{"compound": "L21 Rh₂MnAl", "method": "DFT-r2SCAN", "mass per unit volume [g/cm^3]": 8.79, "E_coh [eV atom⁻¹]": 5.27, "DOS(E_F) [per eV per atom]": 0.466}
{"compound": "CuPd₂Te₂ (copper palladium telluride)", "space_group": "Cmcm, #63", "system": "spin-paired calculation", "method": "DFT-r2SCAN", "average volume per atom [Å³ per atom]": 20}
{"compound": "Be2(BO3)Cl", "space_group": "R-3c", "method": "DFT-HSE06", "calculated minimum direct energy gap [eV]": 7.41}
{"compound": "Fe₃IrP₂ (iron iridium phosphide)", "space_group": "Pmc2₁, #26", "method": "DFT-r2SCAN", "maximum local magnetic moment [μB]": 2.53, "saturation magnetization [T]": 0.00, "absolute spin polarisation at the Fermi level [%]": 0.0, "lowest energy among non-FM spin configurations, referenced to FM [meV per magnetic atom]": -5}